Simulation summary

We ran r²SCAN+rVV10 on K2NpI4Cl2 (C2/m) and found that its convex hull distance ΔE_hull is 37 meV/atom, its crystal binding energy relative to isolated atoms is 3.38 eV per atom, its crystal density is 4.32 g/cm^3 and its formation energy with SOC is -1.681 eV per atom.
We ran r²SCAN on monoclinic Pd5Ba2B4 (#12) and found that its interband ε_2 at 3 eV is 12 and its interband ε_2 at 5 eV is 5.4.
When orthorhombic WNb15 (#65) is calculated with r²SCAN, the interband ε_2 at 0.5 eV is 37, the interband ε_2 at 0.75 eV is 12, the interband ε_2 at 1 eV is 9.0, the interband ε_2 at 1.25 eV is 11, the interband ε_2 at 1.5 eV is 15 and the interband ε_2 at 2 eV is 19.
We ran r²SCAN on ZrTiCuAu (P4mm) and found that its ΔH_f is -0.32 eV per atom.
When monoclinic C18H12Br2 (#14) is calculated with r²SCAN+rVV10, the stiffness coefficient c46 is 6.4 GPa.
We ran r²SCAN on tetragonal SnAu2Mg7 (#139) and found that its Mg–Au nearest-neighbor distance is 2.70 angstrom, its NN Mg–Mg separation is 3.09 angstrom and its Mg–Sn nearest-neighbor distance is 3.12 angstrom.
We ran r²SCAN on La2RuCuZn (P21/m) and found that its optical reflectivity R at 450 nm is 55 %, its optical reflectivity R at 550 nm is 59 %, its optical reflectivity R at 633 nm is 60 % and its optical reflectivity R at 650 nm is 59 %.
When monoclinic VKS2 (#15) is calculated with r²SCAN+rVV10, the electron density-of-states effective mass is 8.2 m₀, the conduction band effective density of states N_c at 300 K is 5.9e+20 cm^-3, the spacing of the two lowest conduction bands in the spin channel of the CBM is 0.00 eV, the hole eff. mass is 3.6 m₀, the hole DOS mass m_dh is 6.3 m₀ and the effective DOS N_v (T = 300 K) is 4e+20 cm^-3.
When tetragonal AgTlSeO4 (#82) is calculated with r²SCAN, the V/N is 18.7 Å³ per atom.
We ran r²SCAN on orthorhombic PdMgSc (#63) and found that its L* (CIELAB colour) is 76, its CIE 1976 a* coordinate is 0.00, its b* (CIELAB color) is 6 and its C* value in CIELAB color space is 6.
When orthorhombic Pt4Mg3Ge4 (#71) is calculated with r²SCAN, the ΔH_f is -0.57 eV per atom.
We ran r²SCAN on tetragonal Ru3MgSc4 (#123) and found that its interband ε_2 at 3 eV is 14 and its interband ε_2 at 5 eV is 10.
We ran r²SCAN+U on tetragonal FeBa2O3F (#129) and found that its K_0 is 94 GPa.
When trigonal Zr3TeBr7 (#156) is calculated with r²SCAN+rVV10, the occupied Br 4p band center relative to the valence band maximum is -3.99 eV.
When cubic silver(I) molybdate (#227) is calculated with r²SCAN, the electron density-of-states effective mass is 0.91 m₀, the conduction band effective density of states N_c at 300 K is 2.2e+19 cm^-3, the CB1–CB2 separation is 0.46 eV, the hole eff. mass is 3.8 m₀, the hole DOS mass m_dh is 6.9 m₀ and the effective DOS N_v (T = 300 K) is 4.5e+20 cm^-3.
When orthorhombic Lu3O4Br (#63) is calculated with r²SCAN, the ΔH_f is -3.59 eV per atom.